{"compound": "Ni₄₃Au₁₄Al₂", "space_group": "P3̄", "method": "DFT (r2SCAN)", "remark": "the magnetic order is undecided", "maximum on-site magnetic moment [μB]": 0.86, "Js [T]": 0.49}
{"compound": "Hf₃NbCo₈", "space_group": "R3m", "method": "DFT (r2SCAN)", "maximum on-site magnetic moment [μB]": 1.45, "Js [T]": 0.67, "absolute spin polarisation at the Fermi level [%]": 29, "magnetic energy difference ΔE = E_other − EFM (lowest-energy other order) [meV per magnetic atom]": 11}
{"compound": "Nb₂Au₂Hg₇Pb₅S₄", "space_group": "P3m1", "method": "DFT (r2SCAN)", "remark": "the magnetic order is undecided", "maximum on-site magnetic moment [μB]": 0.23, "Js [T]": 0.02, "absolute spin polarisation at the Fermi level [%]": 28, "magnetic energy difference ΔE = E_other − EFM (lowest-energy other order) [meV per magnetic atom]": 0.0}
{"compound": "NiGe2F6", "space_group": "Pa-3", "method": "r²SCANh", "maximum on-site magnetic moment [μB]": 1.76, "Js [T]": 0.00, "magnetic energy difference ΔE = E_other − EFM (lowest-energy other order) [meV per magnetic atom]": -2}
{"compound": "CoV(BO3)2", "space_group": "R-3", "method": "DFT (r2SCAN)", "maximum on-site magnetic moment [μB]": 2.61, "Js [T]": 0.26, "magnetic energy difference ΔE = E_other − EFM (lowest-energy other order) [meV per magnetic atom]": 5}
{"compound": "Ta₂MnCo₅B₂", "space_group": "P4/mbm", "method": "DFT (r2SCAN)", "maximum on-site magnetic moment [μB]": 3.30, "Js [T]": 0.85, "absolute spin polarisation at the Fermi level [%]": 78, "magnetic energy difference ΔE = E_other − EFM (lowest-energy other order) [meV per magnetic atom]": 38}
{"compound": "Fe₂In₂O₇", "space_group": "Fd3̄m", "method": "DFT (r2SCAN)", "maximum on-site magnetic moment [μB]": 1.82, "Js [T]": 0.00, "magnetic energy difference ΔE = E_other − EFM (lowest-energy other order) [meV per magnetic atom]": -323}
{"compound": "Zr2TiSe2", "space_group": "I4/mmm", "method": "r²SCAN+rVV10", "maximum on-site magnetic moment [μB]": 0.99, "Js [T]": 0.00, "absolute spin polarisation at the Fermi level [%]": 0.00, "magnetic energy difference ΔE = E_other − EFM (lowest-energy other order) [meV per magnetic atom]": -47}
{"compound": "Tl8Ru8O27", "space_group": "P-4m2", "method": "DFT (r2SCAN)", "maximum on-site magnetic moment [μB]": 1.11, "Js [T]": 0.00, "magnetic energy difference ΔE = E_other − EFM (lowest-energy other order) [meV per magnetic atom]": -40}
{"compound": "K₂NiO₂", "space_group": "I4/mmm", "method": "r²SCAN+U", "maximum on-site magnetic moment [μB]": 1.36, "Js [T]": 0.00, "magnetic energy difference ΔE = E_other − EFM (lowest-energy other order) [meV per magnetic atom]": -6}
{"compound": "YFeNi₄", "space_group": "Cmmm", "method": "DFT (r2SCAN)", "maximum on-site magnetic moment [μB]": 2.97, "Js [T]": 0.62, "absolute spin polarisation at the Fermi level [%]": 40, "magnetic energy difference ΔE = E_other − EFM (lowest-energy other order) [meV per magnetic atom]": 62, "measured": "YFeNi4 (P6/mmm): saturation moment per atom 0.597 μB"}
{"compound": "Zn₁₆Ti₁₅WO₄₈", "space_group": "R3", "method": "r²SCANh", "remark": "the magnetic order is undecided", "maximum on-site magnetic moment [μB]": 0.65, "Js [T]": 0.03}
{"compound": "gadolinium ruthenate", "space_group": "Fd3̄m", "method": "DFT (r2SCAN)", "remark": "the magnetic order is undecided", "maximum on-site magnetic moment [μB]": 6.83, "Js [T]": 0.00}
{"compound": "Mg₇Zn₃Ni₅O₁₅", "space_group": "P1", "method": "hybrid DFT (HSE06)", "remark": "the magnetic order is undecided", "maximum on-site magnetic moment [μB]": 1.68, "Js [T]": 0.00, "magnetic energy difference ΔE = E_other − EFM (lowest-energy other order) [meV per magnetic atom]": -91}
{"compound": "Mn₁₅Ni₄₇BeB", "space_group": "Imm2", "method": "DFT-PBEsol", "maximum on-site magnetic moment [μB]": 2.98, "Js [T]": 1.13, "absolute spin polarisation at the Fermi level [%]": 15, "magnetic energy difference ΔE = E_other − EFM (lowest-energy other order) [meV per magnetic atom]": 31}
{"compound": "DyHCl", "space_group": "P4/nmm", "method": "DFT (r2SCAN)", "remark": "4f moments left out", "maximum on-site magnetic moment [μB]": 0.13, "absolute spin polarisation at the Fermi level [%]": 32}
{"compound": "Cr₃Ru₂CdGe", "space_group": "P4/nmm", "method": "DFT (r2SCAN)", "maximum on-site magnetic moment [μB]": 2.21, "Js [T]": 0.11, "absolute spin polarisation at the Fermi level [%]": 37}
{"compound": "Sr2FeTiO6", "space_group": "P4/mmm", "method": "r²SCAN+U", "remark": "the magnetic order is undecided", "maximum on-site magnetic moment [μB]": 3.59, "Js [T]": 0.40, "absolute spin polarisation at the Fermi level [%]": 100, "magnetic energy difference ΔE = E_other − EFM (lowest-energy other order) [meV per magnetic atom]": 0.0}
{"compound": "FeSiB", "space_group": "C2/m", "method": "DFT (r2SCAN)", "maximum on-site magnetic moment [μB]": 1.08, "Js [T]": 0.00, "absolute spin polarisation at the Fermi level [%]": 0.00, "magnetic energy difference ΔE = E_other − EFM (lowest-energy other order) [meV per magnetic atom]": -43}
{"compound": "Cs6SnO", "space_group": "C2/m", "method": "DFT (r2SCAN)", "maximum on-site magnetic moment [μB]": 0.56, "Js [T]": 0.00, "absolute spin polarisation at the Fermi level [%]": 0.00, "magnetic energy difference ΔE = E_other − EFM (lowest-energy other order) [meV per magnetic atom]": -34}
{"compound": "Sc₃O", "space_group": "R3̄m", "method": "DFT (r2SCAN)", "remark": "the magnetic order is undecided", "maximum on-site magnetic moment [μB]": 0.44, "Js [T]": 0.19, "absolute spin polarisation at the Fermi level [%]": 7}
{"compound": "CaFe₄(AsO₄)₂(SO₄)₄", "space_group": "P1̄", "method": "r²SCAN+rVV10", "maximum on-site magnetic moment [μB]": 3.87, "Js [T]": 0.00, "magnetic energy difference ΔE = E_other − EFM (lowest-energy other order) [meV per magnetic atom]": -28}
{"compound": "Y₂Sc₃RuSn₂", "space_group": "P4/mmm", "method": "DFT (r2SCAN)", "remark": "the magnetic order is undecided", "maximum on-site magnetic moment [μB]": 0.40, "Js [T]": 0.00, "absolute spin polarisation at the Fermi level [%]": 0.00, "magnetic energy difference ΔE = E_other − EFM (lowest-energy other order) [meV per magnetic atom]": -1}
{"compound": "Sc3MoO6", "space_group": "R-3", "method": "r²SCAN+U", "maximum on-site magnetic moment [μB]": 1.74, "Js [T]": 0.00, "magnetic energy difference ΔE = E_other − EFM (lowest-energy other order) [meV per magnetic atom]": -2}